Calculated properties

## Pb2SnTiO6 [P4/mmm]
PBEsol results
remark: doubtful: the differences between the cells may be largely numerical noise or rounding
mean electron effective mass: 0.72 m_e

## Ag2GaAlS4 [Aem2]
PBEsol results
mean electron effective mass: 0.15 m_e

## CdHgBr4 [P-4m2]
PBE+D3(BJ) results
mean electron effective mass: 0.29 m_e

## TaVMoO8 [Cm]
PBEsol results
mean electron effective mass: 1.12 m_e

## Lu2Si2O7 [C2/m], in the unit cell of Sc2Si2O7
PBE results
mean electron effective mass: 0.48 m_e

## B2NP [R3m]
optB88-vdW results
mean electron effective mass: 0.42 m_e

## SiO2 [Ima2]
r²SCAN results
mean electron effective mass: 0.59 m_e
measured: SiO2 (amorphous): electron mass 0.5 m_e (film, tunnelling effective mass, thermally grown thin oxide, Fowler-Nordheim tunnelling)

## BaAl2TiO6 [P4/mmm], in the unit cell of BaAl2HfO6
rSCAN results
mean electron effective mass: 1.07 m_e

## LaLuO3 [P3m1], in the unit cell of LaScO3
PBE results
remark: doubtful
mean electron effective mass: 1.22 m_e

## Mg3PSb [Pmm2]
PBEsol results
remark: doubtful: the gap is so narrow that the bands may be inverted
mean electron effective mass: 0.29 m_e

## MgVAsO6 [Cm], under 1.5 GPa
optB88-vdW results
mean electron effective mass: 1.30 m_e

## Zn2As3I [C2/c]
PBE results
mean electron effective mass: 0.24 m_e